{"compound": "LaPtSbO₆", "space_group": "P3̄1c", "method": "hybrid DFT (HSE06)", "formation energy from the elements [eV per atom]": -1.9}
{"compound": "Mn2P", "space_group": "I4/mcm", "method": "MACE-MPA-0 (machine-learned potential)", "VRH shear modulus G [GPa]": 70.66, "Young's modulus (Voigt–Reuss–Hill average) [GPa]": 185.8, "second-order elastic constant C11 [GPa]": 320.1, "second-order elastic constant C12 [GPa]": 146.8, "second-order elastic constant C13 [GPa]": 99.35, "second-order elastic constant C33 [GPa]": 216.1}
{"compound": "BeZnSi₂P₄", "space_group": "Fmm2", "method": "DFT (r2SCAN)", "E − E(I4̄ ordering) [meV atom⁻¹]": 19.00}
{"compound": "Nb2O5", "space_group": "C2/m", "system": "+1.5% shear strain between [001] and [010]", "method": "hybrid DFT (HSE06)", "nearest-neighbor distance averaged over all atoms [angstrom]": 1.843, "minimum first-shell distance around O [angstrom]": 1.805, "longest O–X distance (X = first-shell neighbor) [angstrom]": 1.898}
{"compound": "GaSbO₄", "space_group": "C2/m", "method": "evGW@r2SCAN", "calculated direct gap Eg,dir [eV]": 4.579}
{"compound": "Ti₃Ni₄", "space_group": "R3̄", "system": "at 3 GPa", "method": "DFT-PBEsol", "density of states within about 0.4 eV of the Fermi energy [states/eV per atom]": 0.884}
{"compound": "Pt₈Pb", "space_group": "I4/mmm", "method": "SevenNet-l3i5 (machine-learned potential)", "formation energy from the elements [eV per atom]": 0.0}
{"compound": "PrSCl", "space_group": "P4/nmm", "system": "shear strain of +3.6% between the [110] and [001] directions", "method": "TASK", "magnetic moment [Bohr magnetons per atom]": 0.7}